Computed values

crystal, symmetry, method, result
Zr2Ni6Ga, P-3m1, r²SCAN, n(Zr 4d) per atom summed over filled states 3.1; barycentre of the filled part of the Zr 4d band referenced to the Fermi energy -2.72 eV; n(Ni 3d) per atom summed over filled states 8.8; barycentre of the filled part of the Ni 3d band referenced to the Fermi energy -2.12 eV; n(Ga 4s) per atom summed over filled states 1.2; barycentre of the filled part of the Ga 4s band referenced to the Fermi energy -7.73 eV
Ag₄Al₃, "Cm, monoclinic", r²SCAN, n(Ag 4d) per atom summed over filled states 9.8; barycentre of the filled part of the Ag 4d band referenced to the Fermi energy -5.63 eV; n(Al 3p) per atom summed over filled states 2.4; barycentre of the filled part of the Al 3p band referenced to the Fermi energy -4.10 eV
ZrCu4Ag, F-43m, r²SCAN, n(Zr 4d) per atom summed over filled states 3.3; barycentre of the filled part of the Zr 4d band referenced to the Fermi energy -2.68 eV; n(Cu 3d) per atom summed over filled states 9.7; barycentre of the filled part of the Cu 3d band referenced to the Fermi energy -3.26 eV; n(Ag 4d) per atom summed over filled states 9.7; barycentre of the filled part of the Ag 4d band referenced to the Fermi energy -5.36 eV
KTlCdGeTe₄, "I222, orthorhombic", r²SCAN+rVV10, n(K 3p) per atom summed over filled states 6.0; occupied K 3p band center relative to the valence band maximum -13.67 eV; n(Tl 6s) per atom summed over filled states 1.9; occupied Tl 6s band center relative to the valence band maximum -4.65 eV; n(Tl 6p) per atom summed over filled states 1.2; n(Cd 4d) per atom summed over filled states 10
Na3Ba2B6O12F, P63/m, r²SCAN, n(Ba 5p) per atom summed over filled states 5.9; occupied Ba 5p band center relative to the valence band maximum -9.94 eV; n(B 2p) per atom summed over filled states 1.1; occupied B 2p band center relative to the valence band maximum -4.87 eV; n(O 2p) per atom summed over filled states 5.0; occupied O 2p band center relative to the valence band maximum -2.83 eV
SrCo₂GeN, "Cmcm, orthorhombic", r²SCAN, n(N 2p) per atom summed over filled states 4.3; barycentre of the filled part of the N 2p band referenced to the Fermi energy -4.39 eV
Ni₆GaTe₂, "I4mm, tetragonal", r²SCAN, n(Ni 3d) per atom summed over filled states 8.9; barycentre of the filled part of the Ni 3d band referenced to the Fermi energy -1.86 eV; n(Ga 4s) per atom summed over filled states 1.3; barycentre of the filled part of the Ga 4s band referenced to the Fermi energy -7.70 eV; n(Ga 4p) per atom summed over filled states 2.6; barycentre of the filled part of the Ga 4p band referenced to the Fermi energy -4.12 eV
AmMoN3, C2/c, r²SCAN, n(N 2p) per atom summed over filled states 3.9; barycentre of the filled part of the N 2p band referenced to the Fermi energy -3.73 eV